We ran LDA on a 2D sheet of LuSBr and found that its average nearest-neighbour interatomic distance is 2.639 Å, its thickness between the outermost atoms is 5.950 Å, its length of lattice vector a is 3.839 Å, its b lattice parameter is 5.168 Å and its mean distance between the lutetium site and the 6 closest atoms is 2.648 Å. When bcc wolfram is calculated with GGA-PBE, the elastic modulus C44 is 143.5 GPa. As measured, W (Im-3m) has a C44 of 151 GPa (bcc, single crystal, 298 K).